DFT results

crystal & space group & theory & real dielectric function ε1(633 nm) & Im(ε) at 633 nm \\
\hline
CuGe2Mg2 & C2/m, no. 12 & r2SCAN meta-GGA & 10 & 24 \\
Pt5ZnGe & P4/mmm & r2SCAN meta-GGA & -3.4 & 24 \\
AgBaMnP & P4/nmm, no. 129 & r2SCAN meta-GGA & 2.5 & 7.4 \\
La5RuIn2 & Pbam & r2SCAN meta-GGA & -0.12 & 20 \\
Co7NiSi16 & Fm-3m, no. 225 & r2SCAN meta-GGA & 2.3 & 4.4 \\
hcp Sc & P63/mmc & r2SCAN meta-GGA & 1.4 & 21 \\
CaNi3Si2 & C2/m, no. 12 & r2SCAN meta-GGA & -7.9 & 13 \\
ScHfAu & C2/m & r2SCAN meta-GGA & -1.5 & 18 \\